TiSb$_{2}$ on top of GaN(10$\bar{1}$0) by r2SCAN with HSE06 band edges (remark: this method failed its lab check) → electron barrier 0.48 eV, hole barrier 2.67 eV
O interstitial at the interface between C49-TiSi$_{2}$(010) and Si$_{0.5}$Ge$_{0.5}$(001), 1.62×10¹⁴ per cm² by r2SCAN (remark: another sort of site lies lower; an idealized interface; this method failed its lab check) → electron barrier 0.42 eV, hole barrier 0.17 eV
CoAl on top of 6H-SiC(000$\bar{1}$) by r2SCAN with HSE06 band edges (remark: this method failed its lab check) → electron barrier 0.87 eV, hole barrier 2.04 eV
1L-h-BN contacted by Cu(100) by r2SCAN+rVV10 with HSE06 band edges → electron barrier 2.675 eV, hole barrier 2.945 eV
W on top of InAs(001) by r2SCAN with HSE06 band edges (remark: this method failed a lab check: a barrier's change between two contacts on one III–V crystal; this method failed a lab check: a barrier's change between two nitrides or other such compounds on Si or Ge) → electron barrier -0.42 eV, hole barrier 0.66 eV
Ni3Si on Si(111), with segregated Sn by r2SCAN with HSE06 band edges (remark: this method failed its lab check) → electron barrier 0.55 eV, hole barrier 0.56 eV
Cd on top of GaN(0001) by r2SCAN with HSE06 band edges (remark: this method failed its lab check) → electron barrier 0.59 eV, hole barrier 2.56 eV
Ni3B on α-Ga2O3(0001) by r2SCAN with HSE06 band edges (remark: this method failed its lab check) → electron barrier 0.81 eV, hole barrier 3.81 eV